Simulation summary

formula  space group  method  remark  largest atomic moment [μB]  magnetisation [T]  size of the spin polarisation at Fermi level [%]  lead of parallel spins over the best other order [meV per magnetic atom]
CoO4Ru  I41md, #109  r2SCAN  the magnetic order is undecided  0.29  0.16  5  0.0